Simulation summary

At the r2SCAN meta-GGA level, a Zn atom (bonded to 4 O; 2.11 Å from the defect) at an O vacancy holding one H (charge +1; as H on metal; the missing O was bonded to 1 Ga and 2 Zn; nearest metals Ga at 1.9 Å, Zn at 2.1 Å, Zn at 2.2 Å, Zn at 3.0 Å and Ga at 3.0 Å) in amorphous InGaZnO4 with a low mass density of 5.24 g cm⁻³ (remark: such values missed their lab check; a learned potential made the glass; includes a lasting rearrangement of the glass) shows a ⁶⁷Zn quadrupole coupling constant (C_Q) of -20.6 MHz and an EFG tensor asymmetry of 0.77.

According to DD-PBE0 on HSE06 geometries, Ga on Si's site next to P on Si's site in α-quartz SiO2 [P3221] (charge -1, spin 1/2, about C1 symmetry, nucleus: Si with 4 O at 1.61 to 1.62 Å, 3.03 Å from the atom with the most spin) (remark: this charge is never the stable one) has an atomic spin population (Voronoi partitioning) of 0.003 electrons.